DFT results

In$_{2}$Al$_{2}$PBi$_{3}$ (space group Pmm2), +2.4% biaxial strain in the (010) plane, other dimensions held by GGA-PBEsol => E(ε) − E(0) 11.12 meV/atom, mean in-plane normal stress in the tension-positive convention 2.229 GPa
macedonite (PbTiO$_{3}$), +2% biaxial strain in the (001) plane, other dimensions held by PET-OMat-S (machine-learned potential) (remark: doubtful: it relaxed to a cell whose proportions differ from the given one's by over 8%) => E(ε) − E(0) 8.496 meV/atom, mean in-plane normal stress in the tension-positive convention 4.563 GPa
SnSi$_{2}$O$_{6}$ (space group C2), -1.5% biaxial strain in the (001) plane by PET-OMAD-S (machine-learned potential) => E(ε) − E(0) 1.211 meV/atom, mean in-plane normal stress in the tension-positive convention -0.905 GPa
Ba$_{3}$Cd$_{2}$As$_{4}$ (space group C2/m), -3.6% uniaxial strain along [010] by PET-MAD-S 1.6+D3(BJ) (machine-learned potential) => E(ε) − E(0) 7.542 meV/atom, uniaxial stress σ (positive in tension) -2.238 GPa
Heusler MgNi$_{2}$In, +1.5% biaxial strain in the (001) plane by r²SCAN (remark: doubtful: it includes the strain energy of another functional's geometry) => E(ε) − E(0) 3.798 meV/atom
GaAlO3 (space group R-3), -2.4% biaxial strain in the (10-10) plane by GGA-PBE => E(ε) − E(0) 14.17 meV/atom, mean in-plane normal stress in the tension-positive convention -10.17 GPa
VPtNi (space group Pmmm), +1.5% biaxial strain in the (001) plane by MACE-MPA-0 (machine-learned potential) => E(ε) − E(0) 8.202 meV/atom, mean in-plane normal stress in the tension-positive convention 6.466 GPa
ordered GaP$_{0.125}$As$_{0.75}$Sb$_{0.125}$ (space group Pmm2), -2% biaxial strain in the (001) plane by GFN1-xTB (tight binding) => E(ε) − E(0) 5.348 meV/atom, mean in-plane normal stress in the tension-positive convention -1.802 GPa
Hf$_{2}$TiN$_{3}$ (space group Immm), +0.8% biaxial strain in the (001) plane by PET-OMat-S (machine-learned potential) => E(ε) − E(0) 2.047 meV/atom, mean in-plane normal stress in the tension-positive convention 3.682 GPa
ZnAl2SnO6 (space group P-3m1), +2% biaxial strain in the (0001) plane by SevenNet-l3i5+D3(BJ) (machine-learned potential) => E(ε) − E(0) 7.325 meV/atom, mean in-plane normal stress in the tension-positive convention 4.993 GPa
Mg3ZnO4 (space group R-3m), +0.5% uniaxial strain along [0001] by GGA-PBEsol => E(ε) − E(0) 0.225 meV/atom, uniaxial stress σ (positive in tension) 1.494 GPa
ordered AlP$_{0.5}$As$_{0.5}$ (space group P$\bar{4}$m2), +3.6% shear strain between [100] and [001] by LDA => E(ε) − E(0) 5.072 meV/atom, shear stress component 2.137 GPa